At the PBEsol on r2SCAN+rVV10 geometries level, the Ruddlesden-Popper form of Sr4Zr3O10 (unstressed P21/c phase, ideal Ruddlesden-Popper setting with a ≤ b) (remark: not checked against measurements; the Ruddlesden-Popper cell can't hold tilts that may lower it) shows a mean Sr Born charge Z* parallel to a of 2.43 e, an average Born effective charge of Sr along the b axis of 2.43 e, a mean Born effective charge Z*cc of Sr of 2.58 e, a mean Zr Born charge Z* parallel to a of 5.88 e, an average Born effective charge of Zr along the b axis of 5.88 e and a mean Born effective charge Z*cc of Zr of 5.51 e.

According to ωB97X-D3(BJ), gaseous AlMe3⁺ (doublet, cation of: trimethylaluminium (TMA)) has a zero-point energy correction of 2.848 eV.

According to HSE06 on r2SCAN geometries, an O atom (bonded to 2 Ga and 1 Zn; 2.91 Å from the defect) at interstitial H (charge -1; as H on metal; nearest metals Zn at 1.7 Å, Zn at 1.7 Å, Zn at 2.4 Å, Zn at 3.1 Å and In at 3.1 Å) in a-In–Ga–Zn–O with cation ratio In:Ga:Zn = 1:3:2 (remark: such values missed their lab check; a learned potential made the glass; usually not the lowest form at this charge) has a nuclear quadrupole coupling constant C_Q of ¹⁷O of 5.47 MHz.

At the transition-state theory on HSE06-D3(BJ)//r2SCAN+rVV10 level, the etch step (*Ge)(*GeH)(*Si)SiH + HCl(g) → (*Ge)(*GeH)(*Si)SiCl + H2(g) (HCl replacing H) on Si0.5Ge0.5(100)-2×1 capped with one H per dimer atom (initial bond lengths at one Si site: Si–H 1.49 Å, Si–Si 2.36 Å, Si–Ge 2.40 and 2.45 Å, cell area 1.22 nm²) (remark: r2SCAN+rVV10 missed its lab check on barriers; one random arrangement of the alloy) shows a log10 of the rate per empty site in s⁻¹ for gas-phase reactant at 1 Torr crossing the barrier at 25 °C of -14.1, a log10 of the rate per empty site in s⁻¹ for gas-phase reactant at 1 Torr crossing the barrier at 250 °C of -6.6, a log10 of the rate per empty site in s⁻¹ for gas-phase reactant at 1 Torr crossing the barrier at 600 °C of -2.5, a log10 of the first-order rate constant in s⁻¹ for reaction of the adsorbed reactant at 25 °C of -8.3 and a log10 of the first-order rate constant in s⁻¹ for reaction of the adsorbed reactant at 250 °C of 0.5.

According to harmonic transition-state theory on optB88-vdW//rev-vdW-DF2, dissociation of adsorbed Al(CH3)3I into Al(CH3)3* and I* on Al-terminated Al3Ti(110) (remark: the same calculation in rev-vdW-DF2 missed its lab check on barriers; only an estimate, as no saddle converged) has a log10(kf/s⁻¹) at 200 °C of 11.9, a log10(kf/s⁻¹) at 300 °C of 12.3, a log10(kf/s⁻¹) at 400 °C of 12.5 and a log10 of the site-normalized backward rate constant in s⁻¹ at unit coverages, 300 °C of 11.1.

According to r2SCAN+rVV10, the reaction Ta-O + H2 → Ta-H + H-O of one molecule with one Ta-O bond in Ta2O5 (amorphous) (a single typical 2.02 Å bond between the attacked Ta (bound to 6 O) and the leaving O (bound to 2 Ta, bond angle 167°)) (remark: this method missed its lab check on reaction energies; a learned potential made the glass; other bonds change too; the search is unsure in glasses with a metal; reducing the cations instead may be far more favourable; the attacked bond doesn't fully break) has an overall reaction energy from the free gas molecule and guest-free glass to the product (negative if downhill) of 1.21 eV.

At the PBE0-D3(BJ)//ωB97X-D3(BJ) level, the reaction CH2(SiH3)2(g) → SiH3CHSiH3(g) + H(g) (parent molecule: 1,3-disilapropane) (remark: not checked against measurements) shows a 0 K bond dissociation energy of 4.06 eV.

At the HSE06//r2SCAN+rVV10 level, NH2/NH-terminated a-Si3N4 after NH2 → F exchange at 2.6 sites/nm² (rearranged structure) (1.16 nm² slab cell) (remark: one patch of a glass that a learned potential made) shows an energy of the highest occupied electronic state in the slab's upper half, with the vacuum level at zero of -6.56 eV and a vacuum-referenced CBM projected on the upper half of the slab of -1.22 eV.

At the rev-vdW-DF2 level, the reaction (CH3)2NNH2* → N(CH3)2* + NH2* on Ru(0001) precovered with 1.9 (EtCp) per nm² (slab cell with a surface area of 1.59 nm²) (remark: this method missed its lab check on clean surfaces' barriers; any barrier to entering the layer is left out) shows a transition-state energy relative to the gas-phase reactant of -0.90 eV.

At the optB86b-vdW on r2SCAN geometries level, Cu in solid solution in W in Im-3m, #229 (remark: the same calculation in r2SCAN missed its lab check on differences between solutes) shows an equilibrium activation energy for diffusion by the vacancy mechanism, relative to its most stable site of 4.85 eV.

At the r2SCAN ΔSCF on r2SCAN+rVV10 geometries level, a C atom (bonded to H, 2 C and Hf; one of 5 alike) of intact adsorbed HfCp(NMe2)3 on clean TiN(100) surface (adsorbed at a surface density of 0.86 × 10¹⁴ per cm²) (remark: its lab check passed, but had no case like this; the hole is probably overscreened in this small cell; a charge-transfer final state, so the main line may lie higher) shows a C 1s core-level binding energy relative to EF (calibrated against one experimental peak) of 285.55 eV.

At the RPBE level, interstitial nitrogen at the Σ = 5 (210)[001] symmetrical tilt grain boundary in fluorite-type NiSi2 (Γ = 1/1.30 atoms/nm²) (remark: not checked against measurements) shows a ΔE_seg for the preferred segregation site, vs an interstitial site in bulk NiSi2 (<0 = bound) of -2.26 eV.